Computed values

K₂CaBr₄(100) surface [C2/m], 18.3 Å thick film / DFT-PBEsol / surface energy: 0.1 J/m2
Y₆Rh₅Ga(001) surface [Immm], 14.5 Å thick film / DFT-PBEsol / surface energy: 1.3 J/m2
V₄ZnC₂S(112̄0) surface [P6̄m2], 6.0 Å thick film / DFT (LDA) (remark: doubtful: it includes the strain energy of another functional's geometry) / surface energy: 2.8 J/m2
Ba2Zn [I4/mmm], (110) surface, 8.6 Å film / DFT-PBEsol / surface energy: 0.4 J/m2
CsPO₂H₂(010) surface [Pnma], 9.9 Å thick film / hybrid DFT (HSE06) / surface energy: 0.1 J/m2
Fe₂PtPdNi₂(110) surface [P4/mmm], 7.4 Å thick film / DFT-PBEsol / surface energy: 2.3 J/m2
SrReF₆(001) surface [Fm3̄m], 13.0 Å thick film / DFT-PBEsol / surface energy: 0.3 J/m2
AlTiSiN(101̄0) surface [P6₃mc], 7.4 Å thick film / DFT (r2SCAN) (remark: doubtful: the cells may differ in a second way, such as a distortion that only some of them made, so their differences needn't come from the stated change) / surface energy: 1.3 J/m2
Ti₃Ru₂Cu(101) surface [P4/mmm], 8.7 Å thick film / WC (remark: doubtful: it includes the strain energy of another functional's geometry) / surface energy: 2.7 J/m2
γ′-TiCo₃(311) surface, 5.3 Å thick film / DFT-PBEsol / surface energy: 3.0 J/m2
Sc₃Ir₂Cu(110) surface [P4/mmm], 6.7 Å thick film / PET-OMAD-S (machine-learned potential) / surface energy: 1.6 J/m2
Heusler ScAu₂Al(110) surface, 4.6 Å thick film / hybrid DFT (HSE06) (remark: doubtful: it includes the strain energy of another functional's geometry) / surface energy: 1.2 J/m2
Fe3Ni2 [Pmna], (001) surface, 11.3 Å film / DFT (r2SCAN) / surface energy: 2.2 J/m2
Co₃Al₄(0001) surface [R3̄m], 6.4 Å thick film / hybrid DFT (HSE06) (remark: doubtful: it includes the strain energy of another functional's geometry) / surface energy: 1.8 J/m2
CdZn4S2Te3 [Cm], (010) surface, 8.3 Å film / WC (remark: doubtful: it includes the strain energy of another functional's geometry) / surface energy: 0.4 J/m2
RhAs₂(001) surface [P2₁/c], 8.4 Å thick film / vdW-DF-cx (remark: doubtful: it includes the strain energy of another functional's geometry) / surface energy: 1.4 J/m2
Ba₆PN₂(010) surface [C2/m], 8.2 Å thick film / DFT-PBEsol / surface energy: 0.3 J/m2
BaMgS2 [Pmmn], (010) surface, 12.5 Å film / mBEEF (remark: doubtful: it includes the strain energy of another functional's geometry) / surface energy: 0.5 J/m2
Sc₂NiCu₆(100) surface [C2/m], 10.9 Å thick film / DFT (r2SCAN) / surface energy: 1.9 J/m2
ZnIn₂SnSb₄(100) surface [I4̄2m], 6.4 Å thick film / DFT-PBEsol / surface energy: 0.6 J/m2
IrIn₃(010) surface [Cmcm], 9.6 Å thick film / PET-OMAD-S (machine-learned potential) / surface energy: 0.9 J/m2
KGaSe2 [C2/c], (001) surface, 21.4 Å film / SCAN+rVV10 (remark: doubtful: it includes the strain energy of another functional's geometry) / surface energy: 0.4 J/m2
WPtNi [I4mm], (110) surface, 7.7 Å film / DFT-PBEsol / surface energy: 3.0 J/m2
NiCu₃Al(112̄0) surface [R3m], 7.8 Å thick film / DFT (r2SCAN) (remark: doubtful: it includes the strain energy of another functional's geometry) / surface energy: 1.6 J/m2